When anti-aligned bilayer SnSe2 under interlayer sliding (initial stacking AbC AcB, final stacking AbC BaC) (stacking written from the bottom layer up, anion sites capitalized) is calculated with rev-vdW-DF2 (remark: the same calculation in r2SCAN+rVV10 missed its lab check; sensitive to the choice of valence shells), the shear soliton width (Frenkel-Kontorova model) is 2.99 nm.
When anti-aligned bilayer SnS2 under interlayer sliding (initial stacking AbC AcB, final stacking AbC BaC) (layers pressed together at 1 GPa, registry given from bottom to top, anions as capital letters) is calculated with r2SCAN+rVV10 (remark: this method missed its lab check), the shear soliton width (Frenkel-Kontorova model) is 3.12 nm.
We ran rev-vdW-DF2 on anti-aligned bilayer PtS2 under interlayer sliding (initial stacking AbC AcB, final stacking AbC BaC) (layers pressed together at 2 GPa, registry given from bottom to top, anions as capital letters) (remark: the same calculation in r2SCAN+rVV10 missed its lab check; sensitive to the choice of valence shells) and found that its shear soliton width (Frenkel-Kontorova model) is 2.28 nm.
When a parallel-oriented WS2 bilayer during a lateral shift of its top layer from AbA BcB to AbA CaC stacking (layers pressed together at 1 GPa, registry given from bottom to top, anions as capital letters) is calculated with optB86b-vdW (remark: the same calculation in r2SCAN+rVV10 missed its lab check; sensitive to the choice of valence shells), the shear soliton width (Frenkel-Kontorova model) is 3.65 nm.